Calculated properties

ZnAl4O7 (C2/c), negative charge carriers (e⁻) / HSE06 + SOC / thermopower at room temperature for a doping level of 1e+18 cm⁻³ -380 uV/K / thermopower at room temperature for a doping level of 1e+19 cm⁻³ -191 uV/K / thermopower at room temperature for a doping level of 1e+20 cm⁻³ -57 uV/K
La2ReO5 (I4/m), negative charge carriers (e⁻) / HSE06 + SOC / thermopower at room temperature for a doping level of 1e+18 cm⁻³ -613 uV/K / thermopower at room temperature for a doping level of 1e+19 cm⁻³ -415 uV/K / thermopower at room temperature for a doping level of 1e+20 cm⁻³ -225 uV/K / thermopower at room temperature for a doping level of 1e+21 cm⁻³ -77 uV/K
BaTaO2N (P4/mmm), holes / HSE06 + SOC / thermopower at room temperature for a doping level of 1e+18 cm⁻³ 451 uV/K / thermopower at room temperature for a doping level of 1e+19 cm⁻³ 264 uV/K / thermopower at room temperature for a doping level of 1e+20 cm⁻³ 133 uV/K / thermopower at room temperature for a doping level of 1e+21 cm⁻³ 88 uV/K
FeGeSe (P21/c), electrons / r2SCAN + SOC (remark: The undoped crystal's own electrons and holes change the coefficient by 10 μV/K or more up to 10¹⁹ per cm³ at 600 K and up to 10²⁰ at 900 K, and the second set's often at heavier doping and lower temperature too. Those values hang on the gap, and on giving electrons and holes the same relaxation time. r2SCAN usually makes a gap too narrow) / thermopower at room temperature for a doping level of 1e+18 cm⁻³ -622 uV/K / thermopower at room temperature for a doping level of 1e+19 cm⁻³ -425 uV/K / thermopower at room temperature for a doping level of 1e+20 cm⁻³ -234 uV/K / thermopower at room temperature for a doping level of 1e+21 cm⁻³ -79 uV/K
scandium oxychloride (ScOCl) (Pmmn), p-type carriers / r2SCAN + SOC / thermopower at room temperature for a doping level of 1e+18 cm⁻³ 696 uV/K / thermopower at room temperature for a doping level of 1e+19 cm⁻³ 499 uV/K / thermopower at room temperature for a doping level of 1e+20 cm⁻³ 309 uV/K / thermopower at room temperature for a doping level of 1e+21 cm⁻³ 144 uV/K
Li2CdGeO4 (Pmn21), electrons / HSE06 + SOC / thermopower at room temperature for a doping level of 1e+18 cm⁻³ -368 uV/K / thermopower at room temperature for a doping level of 1e+19 cm⁻³ -181 uV/K / thermopower at room temperature for a doping level of 1e+20 cm⁻³ -53 uV/K
NaAl(PO4)F (C2/c), negative charge carriers (e⁻) / HSE06 + SOC / thermopower at room temperature for a doping level of 1e+18 cm⁻³ -398 uV/K / thermopower at room temperature for a doping level of 1e+19 cm⁻³ -207 uV/K / thermopower at room temperature for a doping level of 1e+20 cm⁻³ -65 uV/K
aluminium tantalate (AlTaO4) (C2/m), p-type carriers / HSE06 + SOC / thermopower at room temperature for a doping level of 1e+18 cm⁻³ 702 uV/K / thermopower at room temperature for a doping level of 1e+19 cm⁻³ 504 uV/K / thermopower at room temperature for a doping level of 1e+20 cm⁻³ 309 uV/K / thermopower at room temperature for a doping level of 1e+21 cm⁻³ 134 uV/K
Ag6SeSF2 (P1), p-type carriers / HSE06 + SOC / thermopower at room temperature for a doping level of 1e+18 cm⁻³ 558 uV/K / thermopower at room temperature for a doping level of 1e+19 cm⁻³ 361 uV/K / thermopower at room temperature for a doping level of 1e+20 cm⁻³ 176 uV/K / thermopower at room temperature for a doping level of 1e+21 cm⁻³ 35 uV/K
Sr2Zn2O2TeS (P3m1), negative charge carriers (e⁻) / r2SCAN + SOC (remark: The undoped crystal's own electrons and holes change the coefficient by 10 μV/K or more up to 10¹⁸ per cm³ at 900 K, and the second set's often at heavier doping and lower temperature too. Those values hang on the gap, and on giving electrons and holes the same relaxation time. r2SCAN usually makes a gap too narrow. HSE06 gives these bands a gap of 1.30 eV) / thermopower at room temperature for a doping level of 1e+18 cm⁻³ -348 uV/K / thermopower at room temperature for a doping level of 1e+19 cm⁻³ -166 uV/K / thermopower at room temperature for a doping level of 1e+20 cm⁻³ -52 uV/K
Sr2AlO3F (P4/nmm), electrons / r2SCAN + SOC / thermopower at room temperature for a doping level of 1e+18 cm⁻³ -419 uV/K / thermopower at room temperature for a doping level of 1e+19 cm⁻³ -228 uV/K / thermopower at room temperature for a doping level of 1e+20 cm⁻³ -82 uV/K / thermopower at room temperature for a doping level of 1e+21 cm⁻³ -24 uV/K
Ca3P6O6N8 (P-3), p-type carriers / HSE06 + SOC / thermopower at room temperature for a doping level of 1e+18 cm⁻³ 607 uV/K / thermopower at room temperature for a doping level of 1e+19 cm⁻³ 409 uV/K / thermopower at room temperature for a doping level of 1e+20 cm⁻³ 214 uV/K / thermopower at room temperature for a doping level of 1e+21 cm⁻³ 51 uV/K